AuGaSe2 in I-42m, No. 121 by DFT (PBE) -> volume 24.6 Å³/atom
TaIrCoAl in P4mm by DFT (PBE) -> volume 14.0 Å³/atom
Cr4MgNiO8 in F-43m, No. 216 by rigid-ion Morse (force field) (remark: without LO-TO splitting) -> top optical phonon 839 cm-1
Ge2Ni3PdSi2 in Pm, No. 6, biaxially strained by +0.8% in the (100) plane by PBE+rVV10L (remark: doubtful) -> energy relative to the unstrained cell 1.231 meV/atom
AgMnPtSn in F-43m, No. 216 by MACE-MPA-0 (machine-learned potential) -> lowest optical phonon at the zone centre (negative if imaginary) 81.10 cm⁻¹
GeSi2Sn in P3m1, No. 156 by B3LYP (remark: doubtful: the step to a band edge, which was taken from another method's bands, may not hold here) -> calculated band gap 0.00 eV
CdS8Zn7 in P3m1, No. 156 by PW91 -> calculated band gap 1.52 eV
Pb2BiNbO6 in I4/m by DFT (LDA) -> calculated band gap 1.28 eV